Calculated properties

hybrid DFT (HSE06) predicts that a nanosheet of SbVC<sub>2</sub> (space group R3m, rhombohedral) (number of layers: 3) (remark: doubtful) has an electron affinity (EA) of 5.72 eV.